DFT results

rev-vdW-DF2 gives the CH3 adsorbate on the Ir(111) slab with a pre-existing adlayer of 1.9 Cp rings/nm² (1.61 nm² cell) (remark: the layer has a lower arrangement that the search missed) a minimum adsorbate–surface C–Ir distance of 2.12 Å and an adsorbate C–H bond length of 1.10 Å.